Simulation summary

orthorhombic Rb$_{2}$CuCdF$_{6}$ in #65 was studied in r2SCAN+U, where its total magnetic moment per atom equals 0.00 μB/atom.
K3ScNp2O9 in P-3m1 was studied in HSE06, where its calculated bandgap equals 3.49 eV.
CrAsS3 in Pnma was studied in r2SCAN+rVV10, where its total magnetic moment per atom equals 0.00 μB/atom.
Bi2FeF11 in Ibam was studied in r2SCAN+U, where its volume equals 15.0 Å^3/atom.
Within HSE06, rhombohedral Mg$_{3}$In$_{2}$S$_{6}$ in #146 is found to have a calculated smallest valence-to-conduction band separation at the same k-point of 2.69 eV and a calculated band gap with SOC of 2.69 eV.
Within r2SCAN shifted to the HSE06 gap + SOC, Cs2K2ZnBi2 in R-3m is found to have a refractive index for 589 nm light polarised normal to the c axis of 2.77 and an index of refraction along c at a wavelength of 589 nm of 3.79.
Within r²SCAN, orthorhombic NbPN$_{3}$ in #38 is found to have a ħω_p (intraband, unscreened) of 2.11 eV, a lowest unscreened intraband plasma energy over electric-field directions of 0.64 eV, a lowest plasmon energy ħω_pl of 1.13 eV, an interband absorption edge of 1.60 eV, a photon-energy span of the clear window above the plasmon of 0.47 eV and a total solar absorptance of an opaque surface of 74 %.
NbRh2Zn in Pmmn was studied in r²SCAN, where its CIELAB lightness L* equals 80, its redness (a*) equals -1, its colour coordinate b* equals 0.00 and its CIELAB chroma equals 1.
UCs₄Br₇ in C2/m, no. 12 was studied in r2SCAN+U, where its total magnetic moment per atom equals 0.25 μB/atom.
orthorhombic Ni$_{3}$RhSi$_{2}$ in #26 was studied in r²SCAN, where its density of states at the Fermi energy equals 0.29 per eV per atom.
Within r²SCAN, LaAgSbF in P4/nmm is found to have a d$_{NN}$(La–F) of 2.63 Å and a d$_{NN}$(Ag–Sb) of 2.86 Å.
Within r2SCAN+rVV10, CsRaNbS4 in P21/m is found to have a zz component of the Nb electric-field-gradient tensor in its principal axis system of -4.02 ×10²¹ V/m², an EFG asymmetry parameter η at the Nb site of 0.53, a Nb quadrupolar coupling constant C$_{Q}$ (absolute value) of 31.1 MHz and a highest Nb NQR frequency of 5.07 MHz.
Within r²SCAN, tetragonal Au$_{2}$CuAl in #123 is found to have an Al quadrupolar coupling constant C$_{Q}$ (absolute value) of 1.71 MHz and a highest Al NQR frequency of 0.514 MHz.
Within r²SCAN, monoclinic Zr$_{8}$CN$_{2}$ in #12 is found to have an ε$_{2}$ at 3 eV excluding the intraband (Drude) term of 12 and an ε$_{2}$ at 5 eV excluding the intraband (Drude) term of 8.1.
Within r2SCAN+rVV10, monoclinic Ag(O$_{2}$)F$_{2}$ in #12 is found to have a largest sphere-integrated spin magnetic moment of 0.56 μ_B.
Within r2SCAN+rVV10, monoclinic Pt$_{2}$IrO$_{6}$ in #12 is found to have a bulk modulus K of 97 GPa.
rhombohedral K$_{2}$EuNb$_{6}$Cl$_{18}$ in #148 was studied in r²SCAN, where its d$_{NN}$(Nb–Cl) equals 2.46 Å, its d$_{NN}$(Eu–Cl) equals 2.87 Å and its d$_{NN}$(K–Cl) equals 3.34 Å.
Within r2SCAN+rVV10, tetragonal Ca$_{2}$La$_{4}$Sb$_{3}$O$_{2}$ in #139 is found to have an ε$_{2}$ at 0.5 eV excluding the intraband (Drude) term of 17, an ε$_{2}$ at 0.75 eV excluding the intraband (Drude) term of 22, an ε$_{2}$ at 1 eV excluding the intraband (Drude) term of 5.6, an ε$_{2}$ at 1.25 eV excluding the intraband (Drude) term of 7.3, an ε$_{2}$ at 1.5 eV excluding the intraband (Drude) term of 7.4 and an ε$_{2}$ at 2 eV excluding the intraband (Drude) term of 3.5.
Within r2SCAN+rVV10 shifted to the HSE06 gap, RbPu2Br7 in Cmmm is found to have a direct absorption edge (α = 1 μm⁻¹) of 3.11 eV, a calculated absorption onset relative to the band gap of 0.11 eV, a direct absorption edge (α = 10 μm⁻¹) of 4.45 eV, a direct contribution to the absorption coefficient at 589 nm of 0.00 per μm and an ideal solar cell efficiency for a 0.5 μm thick absorber with direct absorption only of 2.7 %.
Within r2SCAN+U, monoclinic sodium dineptunate in #12 is found to have a formation energy per atom of -2.77 eV atom⁻¹. Experiment gives Na2Np2O7 (phase not stated) a formation enthalpy of -2894 kJ/mol, or -2.7268 eV/atom (298.15 K).
RbLaCdTe3 in Cmcm was studied in r2SCAN+rVV10 shifted to the HSE06 gap, where its static refractive index n(0) equals 2.52, its optical permittivity ε$_{opt}$ equals 6.37, its refractive index at a wavelength of 589 nm equals 2.80, its Δn(λ → ∞) equals 0.112, its optical anisotropy Δn (589 nm) equals 0.170 and its direct absorption edge (α = 1 μm⁻¹) equals 2.57 eV.
Within r²SCAN, tetragonal ScCo$_{5}$Al$_{4}$ in #123 is found to have a Drude plasma energy ħΩ_p of 3.15 eV, a root-mean-square Fermi velocity of 4.12 ×10⁵ m/s, a ρ$_{0λ}$ product of 22.3 ×10⁻¹⁶ Ω m², an ω$_{p}$,min of 2.80 eV, a maximum plasma frequency of 3.32 eV and a figure of merit ρλ along the optimal transport axis of 20.8 ×10⁻¹⁶ Ω m².
Sr2Rh4Ge3Sb in P-4m2 was studied in r²SCAN, where its ε$_{2}$ at 3 eV excluding the intraband (Drude) term equals 8.9 and its ε$_{2}$ at 5 eV excluding the intraband (Drude) term equals 6.1.
Within r2SCAN+U, triclinic TlW(PO$_{4}$)$_{2}$ in #2 is found to have a CBM effective mass of 3.00 m₀.